1. rhombohedral AgAu4Ga2La(11-20) surface (R-3m, no. 166), 6.7 Å thin film: r2SCAN meta-GGA surface energy γ 0.85 J m-2
2. trigonal Sn2Sr (P-3m1, no. 164), Pb on the Sn site (Pb(Sn)), substitution level 1/18: DFT (PBEsol) substitution energy 0.29 eV
3. Mo4BSi (P4/mcc), (101) surface, 9.2 Å film: r2SCAN meta-GGA density of states N(E) averaged over approximately E_F ± 0.2 eV 0.537 states/eV per atom
4. orthorhombic Ni3RhSi2 (Pmc21, no. 26): DFT (PBEsol) Θ_D (elastic) 457.3 K
5. Be4Sn4P6BiSb (P1): DFT (PBEsol) (remark: doubtful: it relaxed to a cell whose proportions differ from the given one's by over 8%) polycrystalline shear modulus in the Voigt-Reuss-Hill approximation 43.27 GPa, VRH-averaged elastic modulus E 107.3 GPa, ω_max(Γ) of the simulation cell 582.1 1/cm, formation energy referenced to the C2 phases of Be2Sn2P3Sb and Be2Sn2P3Bi 0.569 meV/atom, ν_H 0.240, v_L (polycrystal) 5.056 km/s
6. hexagonal Ag3Cu(11-20) surface (P-6m2, no. 187), 7.0 Å thin film: HSE06 hybrid DFT calculated band gap 0.00 eV
7. LaCuO3 (Pbcm), (010) surface, 19.0 Å film: WC (remark: doubtful: it includes the strain energy of another functional's geometry) surface energy γ 1.15 J m-2
8. monoclinic MnNiO6Y2 (C2/m, no. 12), neutral Y vacancy (V(Y)), supercell of 40 atoms: GAM total spin magnetic moment of the cell 17 Bohr magnetons, maximum site-projected spin moment 3.182 Bohr magnetons
9. Rb2MnI6 (Fm-3m): PBEsol+DMFT largest paramagnetic-state d-shell local moment at long times 3.771 Bohr magnetons, largest unscreened (instantaneous) d-shell local moment 3.937 Bohr magnetons
10. cubic AsB, Pd on the B site (Pd(B)), substitution level 1/27: DFT (PBEsol) (remark: doubtful) total spin magnetic moment of the cell 0.087 Bohr magnetons, maximum site-projected spin moment 0.014 Bohr magnetons
11. hexagonal CdCePd (P-62m, no. 189): HSE06 hybrid DFT calculated band gap 0.00 eV
12. Cu2Al3 (P-3m1), Pd substituting for Cu, 1 in 12: vdW-DF-C09 density of states N(E) averaged over approximately E_F ± 0.4 eV 0.263 states/eV per atom